Calculated properties

Within DFT (r2SCAN), Co1 La4 Sb1 Sn1 [Cmcm, no. 63] is found to have a zz component of the Co electric-field-gradient tensor in its principal axis system of -13.3 ×10²¹ V/m², a Co-site field-gradient asymmetry parameter of 0.00, an abs(CQ) for Co of 135 MHz, a position of the highest-frequency peak in the cobalt NQR spectrum of 28.8 MHz, a zz component of the Sn electric-field-gradient tensor in its principal axis system of -3.70 ×10²¹ V/m² and a Sn-site field-gradient asymmetry parameter of 0.13.